{"formula": "Hf7 O16 Sr2(11-23) slab", "sg": "R-3", "xc": "r2SCAN meta-GGA", "surface energy [J/m2]": 1.00}
{"formula": "Ge1 In2 S1(102) slab", "sg": "I-42d", "xc": "r2SCAN+rVV10", "surface energy [J/m2]": 0.67}
{"formula": "SrCa3Pt", "sg": "Cmmm", "case": "(110) surface", "xc": "r2SCAN meta-GGA", "surface energy [J/m2]": 0.48}
{"formula": "Cu2 La1 Sn2(100) slab", "sg": "P4/nmm", "xc": "r2SCAN meta-GGA", "surface energy [J/m2]": 1.00}
{"formula": "Pb4Zr3TiO12", "sg": "I4mm", "case": "(100) surface", "xc": "r2SCAN meta-GGA", "surface energy [J/m2]": 0.90}
{"formula": "Al4 Co5 Fe1(111) slab", "sg": "P4/mmm", "xc": "r2SCAN meta-GGA", "surface energy [J/m2]": 2.52}
{"formula": "Al2 Ga1 N3(111) slab", "sg": "Cm", "xc": "r2SCAN meta-GGA", "surface energy [J/m2]": 2.23}
{"formula": "V32N3", "sg": "P2/m", "case": "(101) surface", "xc": "r2SCAN meta-GGA", "surface energy [J/m2]": 2.85}
{"formula": "CrSnSbO6", "sg": "P42nm", "case": "(100) surface", "xc": "r2SCAN+U", "surface energy [J/m2]": 1.58}
{"formula": "Ga1 S2 Sc4(012) slab", "sg": "Cmcm", "xc": "r2SCAN meta-GGA", "surface energy [J/m2]": 1.20}
{"formula": "MgTi3N", "sg": "Pm-3m", "case": "(310) surface", "xc": "r2SCAN meta-GGA", "surface energy [J/m2]": 2.20}
{"formula": "Ga1 Li1 S2(101) slab", "sg": "I-42d", "xc": "r2SCAN+rVV10", "surface energy [J/m2]": 0.73}